Computed values

Within HSE06@PBE, beta-SnSe (Cmcm) (remark: doubtful: the k-points may have missed a band edge, or a crossing of bands) is found to have a calculated band gap Eg of 0.62 eV. As measured, SnSe (orthorhombic distorted rock salt) has a band gap of 0.9 eV (300 K, indirect).
Within PET-MAD-S 1.6 (machine-learned potential), ordered Ga0.75Al0.25Sb (Amm2, no. 38) (-2% uniaxial strain along [010]) is found to have a strain energy per atom of 2.680 meV per atom and a σ (uniaxial, tension positive) of -1.513 GPa.
Within PBE0, GaAlAsSb (P3m1) (remark: doubtful: the run may have ended in a false, metastable or unconverged electronic or spin state) is found to have a calculated band gap Eg of 0.59 eV.
ordered Ge0.5Si0.5O2 (I-4m2, no. 119) (on the lattice of ZrSiO4) was studied in DFT (PBEsol), where its electron effective mass m* equals 0.23 m_e.
Within PBE+D3(BJ), ordered Ga0.5Al0.5Se0.5S0.5 (P3m1, no. 156) (-1.2% biaxial strain in the (0001) plane) is found to have a cell volume per atom of 22.5 Å³/atom.
Within DFT (PBE), MgTiO3 (I4/mcm) (at 6 GPa) is found to have a calculated lowest direct bandgap of 2.324 eV. In the lab, MgTiO3 (R-3) at ambient pressure shows a band gap of 3.7 eV (298 K).
Within SevenNet-l3i5 (machine-learned potential), ordered Ta0.5Nb0.5As0.5P0.5 (Cm, no. 8) is found to have an isotropic shear modulus μ (Hill approximation) of 87.72 GPa, an isotropic Young's modulus in the Voigt–Reuss–Hill (VRH) scheme of 227.1 GPa, a ν_VRH of 0.294, a polycrystalline longitudinal elastic wave velocity vl of 5.694 km s⁻¹, a polycrystalline transverse sound velocity of 3.073 km s⁻¹ and a Debye temperature from elastic constants of 397.4 K.
Within DFT (PBEsol), NbInSr2O6 (P4/mmm, no. 123) is found to have a formation enthalpy of -2.60 eV per atom.